compound  symmetry  theory  reflectance (λ = 450 nm) [%]  reflectance (λ = 550 nm) [%]  reflectance (λ = 633 nm) [%]  reflectance (λ = 650 nm) [%]
Ti3RhGe2  Immm  DFT-r2SCAN  48  50  56  56